gallium zinc oxide (amorphous, 2 Ga per 1 Zn), O atom (neighbours Ga at 1.79 Å (which has 4 O), Zn at 1.90 Å (4 O), Ga at 1.96 Å (5 O)), melt-quench model no. 1, without defects, 1 eV smearing, energy calibration from the experimental ZnO peak position / r2SCAN with a full core hole (remark: such values missed their lab check; a learned potential made the glass) / onset of the O K-edge absorption (where the cross-section reaches 0.25 Mb) 532.35 eV / centroid of the O K-edge absorption (over 528 to 548 eV) 539.21 eV / peak energy of the O K-edge absorption (1st of 4 peaks) 534.0 eV / peak energy of the O K-edge absorption (2nd of 4 peaks) 537.5 eV / peak energy of the O K-edge absorption (3rd of 4 peaks) 539.2 eV / peak energy of the O K-edge absorption (4th of 4 peaks) 543.9 eV
gallium zinc oxide (amorphous, 1 Ga per 1 Zn), O atom (neighbours Zn at 1.96 Å (which has 4 O), Zn at 1.98 Å (4 O), Zn at 2.02 Å (4 O), Zn at 2.09 Å (5 O)), melt-quench model no. 2, without defects, 1 eV smearing, energy calibration from the experimental ZnO peak position / LAK with a full core hole on r2SCAN geometries (remark: such values missed their lab check; a learned potential made the glass) / onset of the O K-edge absorption (where the cross-section reaches 0.25 Mb) 532.13 eV / centroid of the O K-edge absorption (over 528 to 548 eV) 538.30 eV / peak energy of the O K-edge absorption (1st of 2 peaks) 533.8 eV / peak energy of the O K-edge absorption (2nd of 2 peaks) 537.7 eV
amorphous In-Ga-Zn-O (In:Ga:Zn = 2:1:3), O atom (of those within 4 Å) whose 1s level changes most at an O vacancy (charge 0) / r2SCAN with half a core hole (remark: such values missed their lab check; a learned potential made the glass; some sites may ionize in a larger cell; some sites include a lasting rearrangement of the glass) / onset of the O K-edge absorption (where the cross-section reaches 0.25 Mb, with 1 eV broadening, calibrated to ZnO's measured peak, mean over the 5 sites where it's bonded to 1 In, 1 Ga and 2 Zn) 531.72 eV / centroid of the O K-edge absorption (over 528 to 548 eV, with 1 eV broadening, calibrated to ZnO's measured peak, mean over 27 sites) 538.59 eV / centroid of the O K-edge absorption (over 528 to 548 eV, with 1 eV broadening, calibrated to ZnO's measured peak, lowest of 27 sites) 538.16 eV / centroid of the O K-edge absorption (over 528 to 548 eV, with 1 eV broadening, calibrated to ZnO's measured peak, highest of 27 sites) 539.24 eV / scatter (1σ) of the centroid of the O K-edge absorption (over 27 sites) 0.24 eV / centroid of the O K-edge absorption (over 528 to 548 eV, with 1 eV broadening, calibrated to ZnO's measured peak, mean over the 3 sites where it's bonded to 2 In and 1 Ga) 538.56 eV
amorphous In-Ga-Zn-O (In:Ga:Zn = 5:1:3), O atom (of a hydroxyl; neighbours Zn at 2.10 Å (which has 5 O), In at 2.16 Å (6 O), In at 2.23 Å (5 O); H at 0.977 Å; 0.98 Å from the defect) at interstitial H (charge +1; as a hydroxyl; nearest metals Zn at 2.4 Å, Zn at 2.5 Å, Zn at 2.5 Å, In at 2.6 Å and In at 2.7 Å), convolved with a 1 eV broadening function, energies calibrated on the observed peak of ZnO / r2SCAN with a full core hole (remark: such values missed their lab check; a learned potential made the glass; the structure isn't a minimum in HSE06; includes a lasting rearrangement of the glass) / onset of the O K-edge absorption (where the cross-section reaches 0.25 Mb) 533.50 eV / centroid of the O K-edge absorption (over 528 to 548 eV) 539.50 eV / peak energy of the O K-edge absorption (1st of 3 peaks) 535.6 eV / peak energy of the O K-edge absorption (2nd of 3 peaks) 538.7 eV / peak energy of the O K-edge absorption (3rd of 3 peaks) 542.7 eV
amorphous In-Ga oxide (In:Ga = 1:5), O atom (neighbours Ga at 1.82 Å (which has 4 O), Ga at 1.97 Å (4 O), In at 2.10 Å (5 O); 2.28 Å from the defect) at an O vacancy (charge +2; the missing O was bonded to 1 In and 2 Ga; nearest metals Ga at 2.2 Å, In at 2.3 Å, Ga at 2.7 Å, Ga at 2.9 Å and Ga at 3.3 Å), 1 eV broadening, energy scale calibrated to ZnO's measured peak / r2SCAN with a full core hole (remark: such values missed their lab check; a learned potential made the glass) / onset of the O K-edge absorption (where the cross-section reaches 0.25 Mb) 532.44 eV / centroid of the O K-edge absorption (over 528 to 548 eV) 538.47 eV / peak energy of the O K-edge absorption (1st of 2 peaks) 534.1 eV / peak energy of the O K-edge absorption (2nd of 2 peaks) 537.7 eV
amorphous InGaZnO4 with a low mass density of 5.24 g cm⁻³, O atom (neighbours Ga at 1.79 Å (which has 4 O), Zn at 1.87 Å (4 O), In at 2.15 Å (5 O)), melt-quench model no. 6, without defects, 1 eV smearing, energy calibration from the experimental ZnO peak position / r2SCAN with a full core hole (remark: such values missed their lab check; a learned potential made the glass) / onset of the O K-edge absorption (where the cross-section reaches 0.25 Mb) 532.28 eV / centroid of the O K-edge absorption (over 528 to 548 eV) 538.77 eV / peak energy of the O K-edge absorption (1st of 2 peaks) 535.3 eV / peak energy of the O K-edge absorption (2nd of 2 peaks) 544.4 eV
amorphous In-Ga-Zn oxide (In:Ga:Zn = 4:2:3), O atom (neighbours Ga at 1.86 Å (which has 4 O), In at 2.18 Å (6 O), In at 2.18 Å (6 O)), defect-free, quenched sample 5, 1 eV broadening, energy scale calibrated to ZnO's measured peak / r2SCAN with a full core hole (remark: such values missed their lab check; a learned potential made the glass) / onset of the O K-edge absorption (where the cross-section reaches 0.25 Mb) 532.02 eV / centroid of the O K-edge absorption (over 528 to 548 eV) 538.20 eV / peak energy of the O K-edge absorption (1st of 3 peaks) 533.6 eV / peak energy of the O K-edge absorption (2nd of 3 peaks) 536.7 eV / peak energy of the O K-edge absorption (3rd of 3 peaks) 538.9 eV
amorphous In-Ga-Zn oxide (In:Ga:Zn = 3:2:1), O atom (neighbours Ga at 1.92 Å (which has 4 O), Ga at 1.96 Å (4 O), Ga at 1.97 Å (4 O), In at 2.45 Å (6 O); 2.22 Å from the defect) at an O vacancy (charge +2; the missing O was bonded to 1 In and 2 Ga; nearest metals Ga at 1.9 Å, Ga at 2.1 Å, In at 2.1 Å, In at 3.3 Å and Ga at 3.5 Å), 1 eV broadening, energy scale calibrated to ZnO's measured peak / LAK with a full core hole on r2SCAN geometries (remark: such values missed their lab check; a learned potential made the glass; includes a lasting rearrangement of the glass) / onset of the O K-edge absorption (where the cross-section reaches 0.25 Mb) 532.60 eV / centroid of the O K-edge absorption (over 528 to 548 eV) 538.60 eV / peak energy of the O K-edge absorption (1st of 4 peaks) 534.5 eV / peak energy of the O K-edge absorption (2nd of 4 peaks) 536.9 eV / peak energy of the O K-edge absorption (3rd of 4 peaks) 543.0 eV / peak energy of the O K-edge absorption (4th of 4 peaks) 545.8 eV
amorphous In-Ga-Zn-O (In:Ga:Zn = 1:1:2), O atom (neighbours Zn at 1.88 Å (which has 3 O), In at 2.12 Å (5 O), In at 2.19 Å (5 O); 2.44 Å from the defect) at an O vacancy (charge +2; the missing O was bonded to 1 In and 3 Zn; nearest metals In at 2.1 Å, Zn at 2.3 Å, Zn at 2.5 Å, Zn at 2.8 Å and Ga at 3.4 Å), convolved with a 1 eV broadening function, energies calibrated on the observed peak of ZnO / r2SCAN with a full core hole (remark: such values missed their lab check; a learned potential made the glass) / onset of the O K-edge absorption (where the cross-section reaches 0.25 Mb) 531.01 eV / centroid of the O K-edge absorption (over 528 to 548 eV) 538.23 eV / peak energy of the O K-edge absorption (1st of 3 peaks) 532.1 eV / peak energy of the O K-edge absorption (2nd of 3 peaks) 536.5 eV / peak energy of the O K-edge absorption (3rd of 3 peaks) 540.2 eV
amorphous In-Ga-Zn-O (In:Ga:Zn = 2:1:1), O atom (neighbours Ga at 1.85 Å (which has 4 O), Zn at 1.91 Å (4 O), In at 2.23 Å (5 O), In at 2.24 Å (6 O); 3.13 Å from the defect) at an O vacancy (charge +2; the missing O was bonded to 1 In and 2 Ga; nearest metals Ga at 1.7 Å, Ga at 2.2 Å, In at 2.3 Å, Zn at 3.1 Å and In at 3.3 Å), convolved with a 1 eV broadening function, energies calibrated on the observed peak of ZnO / r2SCAN with a full core hole (remark: such values missed their lab check; a learned potential made the glass; includes a lasting rearrangement of the glass) / onset of the O K-edge absorption (where the cross-section reaches 0.25 Mb) 532.25 eV / centroid of the O K-edge absorption (over 528 to 548 eV) 538.86 eV / peak energy of the O K-edge absorption (1st of 5 peaks) 533.8 eV / peak energy of the O K-edge absorption (2nd of 5 peaks) 536.2 eV / peak energy of the O K-edge absorption (3rd of 5 peaks) 538.1 eV / peak energy of the O K-edge absorption (4th of 5 peaks) 542.2 eV
indium zinc oxide (amorphous, 1 In per 2 Zn), O atom (of a hydroxyl; neighbours Zn at 2.05 Å (which has 4 O), Zn at 2.10 Å (5 O), In at 2.30 Å (6 O); H at 0.969 Å; 0.97 Å from the defect) at interstitial H (charge +1; as a hydroxyl; nearest metals Zn at 2.4 Å, Zn at 2.5 Å, Zn at 2.6 Å, Zn at 2.7 Å and In at 2.7 Å), convolved with a 1 eV broadening function, energies calibrated on the observed peak of ZnO / LAK with a full core hole on r2SCAN geometries (remark: such values missed their lab check; a learned potential made the glass) / onset of the O K-edge absorption (where the cross-section reaches 0.25 Mb) 533.05 eV / centroid of the O K-edge absorption (over 528 to 548 eV) 539.30 eV / peak energy of the O K-edge absorption (1st of 3 peaks) 534.9 eV / peak energy of the O K-edge absorption (2nd of 3 peaks) 539.4 eV / peak energy of the O K-edge absorption (3rd of 3 peaks) 544.1 eV
amorphous In-Ga-Zn-O (In:Ga:Zn = 3:1:1), O atom (of a hydroxyl; neighbours In at 2.27 Å (which has 5 O), In at 2.28 Å (5 O), In at 2.29 Å (6 O); H at 0.967 Å; 0.97 Å from the defect) at interstitial H (charge +1; as a hydroxyl; nearest metals In at 2.5 Å, Ga at 2.6 Å, In at 2.7 Å, In at 2.7 Å and In at 2.7 Å), convolved with a 1 eV broadening function, energies calibrated on the observed peak of ZnO / r2SCAN with a full core hole (remark: such values missed their lab check; a learned potential made the glass) / onset of the O K-edge absorption (where the cross-section reaches 0.25 Mb) 532.99 eV / centroid of the O K-edge absorption (over 528 to 548 eV) 539.24 eV / peak energy of the O K-edge absorption (1st of 3 peaks) 534.8 eV / peak energy of the O K-edge absorption (2nd of 3 peaks) 538.8 eV / peak energy of the O K-edge absorption (3rd of 3 peaks) 542.7 eV
amorphous In-Ga-Zn-O (In:Ga:Zn = 3:1:2), O atom (of a hydroxyl; neighbours Zn at 1.92 Å (which has 4 O), Zn at 2.03 Å (5 O), Zn at 2.15 Å (4 O); H at 0.973 Å; 0.97 Å from the defect) at interstitial H (charge +1; as a hydroxyl; nearest metals Zn at 2.4 Å, Zn at 2.5 Å, Zn at 2.7 Å, Zn at 2.8 Å and Ga at 3.1 Å), convolved with a 1 eV broadening function, energies calibrated on the observed peak of ZnO / r2SCAN with half a core hole (remark: such values missed their lab check; a learned potential made the glass) / onset of the O K-edge absorption (where the cross-section reaches 0.25 Mb) 534.56 eV / centroid of the O K-edge absorption (over 528 to 548 eV) 540.14 eV / peak energy of the O K-edge absorption (1st of 2 peaks) 538.1 eV / peak energy of the O K-edge absorption (2nd of 2 peaks) 542.2 eV
amorphous In-Ga-Zn-O (In:Ga:Zn = 10:1:1), O atom (neighbours In at 2.12 Å (which has 6 O), In at 2.18 Å (6 O), In at 2.20 Å (6 O), In at 2.30 Å (6 O)), melt-quench model no. 7, without defects, 1 eV smearing, energy calibration from the experimental ZnO peak position / r2SCAN with a full core hole (remark: such values missed their lab check; a learned potential made the glass) / onset of the O K-edge absorption (where the cross-section reaches 0.25 Mb) 531.73 eV / centroid of the O K-edge absorption (over 528 to 548 eV) 538.23 eV / peak energy of the O K-edge absorption (1st of 3 peaks) 533.4 eV / peak energy of the O K-edge absorption (2nd of 3 peaks) 538.7 eV / peak energy of the O K-edge absorption (3rd of 3 peaks) 544.5 eV
indium gallium oxide (amorphous, 3 In per 1 Ga), O atom (neighbours Ga at 1.97 Å (which has 6 O), In at 2.10 Å (5 O), In at 2.19 Å (6 O), In at 2.29 Å (6 O)), melt-quench model no. 7, without defects, 1 eV smearing, energy calibration from the experimental ZnO peak position / LAK with a full core hole on r2SCAN geometries (remark: such values missed their lab check; a learned potential made the glass) / onset of the O K-edge absorption (where the cross-section reaches 0.25 Mb) 532.03 eV / centroid of the O K-edge absorption (over 528 to 548 eV) 538.55 eV / peak energy of the O K-edge absorption (1st of 2 peaks) 534.2 eV / peak energy of the O K-edge absorption (2nd of 2 peaks) 539.1 eV
indium gallium oxide (amorphous, 1 In per 2 Ga), mean spectrum of 8 random O atoms, melt-quench model no. 3, without defects, 1 eV smearing, energy calibration from the experimental ZnO peak position / r2SCAN with half a core hole (remark: such values missed their lab check; a learned potential made the glass) / onset of the O K-edge absorption (where the cross-section reaches 0.25 Mb) 531.86 eV / centroid of the O K-edge absorption (over 528 to 548 eV) 538.96 eV / peak energy of the O K-edge absorption (the only peak) 537.7 eV
amorphous In-Ga-Zn oxide (In:Ga:Zn = 1:4:1), O atom (neighbours Ga at 1.82 Å (which has 4 O), Zn at 2.00 Å (4 O), In at 2.12 Å (6 O)), defect-free, quenched sample 6, 1 eV broadening, energy scale calibrated to ZnO's measured peak / LAK with a full core hole on r2SCAN geometries (remark: such values missed their lab check; a learned potential made the glass) / onset of the O K-edge absorption (where the cross-section reaches 0.25 Mb) 531.50 eV / centroid of the O K-edge absorption (over 528 to 548 eV) 538.52 eV / peak energy of the O K-edge absorption (1st of 3 peaks) 534.1 eV / peak energy of the O K-edge absorption (2nd of 3 peaks) 538.0 eV / peak energy of the O K-edge absorption (3rd of 3 peaks) 545.3 eV
indium gallium oxide (amorphous, 2 In per 1 Ga), O atom (neighbours Ga at 1.86 Å (which has 4 O), Ga at 1.88 Å (4 O), In at 2.08 Å (5 O); 1.87 Å from the defect) at an O vacancy (charge +2; the missing O was bonded to 3 In and 1 Ga; nearest metals Ga at 2.1 Å, In at 2.4 Å, In at 2.6 Å, Ga at 3.2 Å and In at 3.3 Å), convolved with a 1 eV broadening function, energies calibrated on the observed peak of ZnO / LAK with a full core hole on r2SCAN geometries (remark: such values missed their lab check; a learned potential made the glass) / onset of the O K-edge absorption (where the cross-section reaches 0.25 Mb) 532.38 eV / centroid of the O K-edge absorption (over 528 to 548 eV) 538.74 eV / peak energy of the O K-edge absorption (1st of 2 peaks) 534.7 eV / peak energy of the O K-edge absorption (2nd of 2 peaks) 546.2 eV
indium gallium oxide (amorphous, 1 In per 1 Ga), O atom (neighbours Ga at 1.84 Å (which has 4 O), Ga at 1.87 Å (5 O), Ga at 2.01 Å (5 O)), melt-quench model no. 5, without defects, 1 eV smearing, energy calibration from the experimental ZnO peak position / r2SCAN with half a core hole (remark: such values missed their lab check; a learned potential made the glass) / onset of the O K-edge absorption (where the cross-section reaches 0.25 Mb) 532.95 eV / centroid of the O K-edge absorption (over 528 to 548 eV) 539.41 eV / peak energy of the O K-edge absorption (1st of 3 peaks) 534.9 eV / peak energy of the O K-edge absorption (2nd of 3 peaks) 538.3 eV / peak energy of the O K-edge absorption (3rd of 3 peaks) 541.6 eV